Calculated properties

1. rhombohedral Ti2Se3 (R-3m, no. 166), uniaxial [11-20] strain of +2%, laterally clamped: HISS density of states within about 0.2 eV of the Fermi level 0.397 states/eV per atom
2. rhombohedral InBiS2 (R-3m, no. 166), +0.8% biaxial strain parallel to (0001): HSE06 density of states within about 0.2 eV of the Fermi level 0.121 states/eV per atom
3. tetragonal Ti4N5 (I4/m, no. 87), shear strain of +1.8% between the [110] and [001] directions: optB88-vdW density of states within about 0.2 eV of the Fermi level 0.240 states/eV per atom
4. monoclinic Co2NiCu2Al5 (Cm, no. 8): HSEsol density of states within about 0.2 eV of the Fermi level 0.372 states/eV per atom
5. Ti2CoAl5 (P4/mmm), at 4.5 GPa: LDA+SOC density of states within about 0.2 eV of the Fermi level 0.673 states/eV per atom, largest spin moment on one atom 0.226 μB, largest orbital moment on one atom, in size 0.016 μB
6. tetragonal Zr4RuNi (P4/mmm, no. 123): PBEsol density of states within about 0.2 eV of the Fermi level 0.925 states/eV per atom
7. FeSi (Pm-3m), +1.5% biaxial strain in the (111) plane, other dimensions held: LDA (remark: doubtful: the k-mesh, or the interpolation on it, may be too coarse) density of states within about 0.2 eV of the Fermi level 0.360 states/eV per atom, mean Fermi velocity 1.693 10⁵ m/s
8. MgLa2 (I4/mmm): mBEEF density of states within about 0.2 eV of the Fermi level 1.092 states/eV per atom, mean Fermi velocity 3.501 10⁵ m/s
9. cubic ScPtCuAl (F-43m, no. 216): HSE06 density of states within about 0.2 eV of the Fermi level 0.381 states/eV per atom, mean Fermi velocity 6.883 10⁵ m/s, shear modulus (Hill average) 39.16 GPa, Young's modulus (Hill average) 107.4 GPa, elastic constant C11 175.8 GPa, elastic constant C12 120.5 GPa
10. tetragonal La2Rh4FeBi3 (P-4m2, no. 115): r2SCAN+SOC (remark: not the ground state) density of states within about 0.2 eV of the Fermi level 0.623 states/eV per atom, largest spin moment on one atom 3.187 μB, largest orbital moment on one atom, in size 0.080 μB
11. tetragonal CsCd4Bi3 (P4/mmm, no. 123), ε_[110] = +1.2%, uniaxial: r2SCAN-L density of states within about 0.2 eV of the Fermi level 0.125 states/eV per atom
12. tetragonal Fe5RhCu2 (I4/mmm, no. 139): r2SCAN density of states within about 0.2 eV of the Fermi level 0.691 states/eV per atom, spin polarisation near the Fermi level -56.95 %, largest spin moment on one atom 2.864 μB
13. cubic NbNi5 (F-43m, no. 216): SCAN density of states within about 0.2 eV of the Fermi level 0.711 states/eV per atom
14. Y2Mn2Ga2Si (C2/m): r2SCAN density of states within about 0.2 eV of the Fermi level 0.615 states/eV per atom
15. NbS2 (R-3m), -2% uniaxial strain along [11-20]: r2SCAN+rVV10 density of states within about 0.2 eV of the Fermi level 0.577 states/eV per atom, mean Fermi velocity 4.576 10⁵ m/s, energy relative to the unstrained cell 3.534 meV/atom, uniaxial stress, positive in tension -2.904 GPa
16. tetragonal WCo3Al2 (P4/mmm, no. 123): LDA density of states within about 0.2 eV of the Fermi level 0.452 states/eV per atom
17. tetragonal MgSc2Ni (P4/mmm, no. 123): AM05 density of states within about 0.2 eV of the Fermi level 0.817 states/eV per atom, mean Fermi velocity 3.814 10⁵ m/s
18. CaRuC (P4/nmm): HSEsol density of states within about 0.2 eV of the Fermi level 0.279 states/eV per atom
19. rhombohedral La2PdCuO6 (R-3, no. 148): PBEsol density of states within about 0.2 eV of the Fermi level 0.497 states/eV per atom
20. orthorhombic CrRu3 (Pmmn, no. 59): PBEsol density of states within about 0.2 eV of the Fermi level 0.989 states/eV per atom, shear modulus (Hill average) 180.5 GPa, Young's modulus (Hill average) 457.2 GPa, Poisson's ratio (Hill average) 0.267, longitudinal speed of sound in a polycrystal 7.035 km/s, transverse speed of sound in a polycrystal 3.967 km/s
21. bcc platinum: HSE06 density of states within about 0.2 eV of the Fermi level 0.726 states/eV per atom, mean Fermi velocity 9.081 10⁵ m/s
22. rhombohedral ScNiCr2O6 (R3, no. 146): r2SCAN (remark: not the ground state) density of states within about 0.2 eV of the Fermi level 0.508 states/eV per atom, spin polarisation near the Fermi level 100 %, largest spin moment on one atom 2.679 μB
23. RuS2 (P63/mmc): r2SCAN+D3(BJ) density of states within about 0.2 eV of the Fermi level 0.803 states/eV per atom, shear modulus (Hill average) 25.41 GPa, Young's modulus (Hill average) 66.63 GPa, energy relative to the pyrite structure 533.5 meV/atom, Poisson's ratio (Hill average) 0.311
24. trigonal Hf2W7 (P-3m1, no. 164), -2% biaxial strain parallel to (0001): MVS density of states within about 0.2 eV of the Fermi level 0.723 states/eV per atom